Simulation summary

We ran rev-vdW-DF2//r2SCAN+rVV10 on the etch step (*N)3Si(OH) + H2O(g) + H2O(g) → (*N)2Si(OH)2 + *NH + H2O(g) (H2O breaking the Si-N back bond, with a second H2O as the proton's relay) on (10-10) surface of β-Si3N4 terminated by NH2 (4.5 nm⁻²) and NH (4.5 nm⁻²) (periodic slab with a lateral area of 1.32 nm²) (remark: not checked against measurements; a better way to the gas may need less) and found that its desorption energy E_des of the volatile product is 0.29 eV.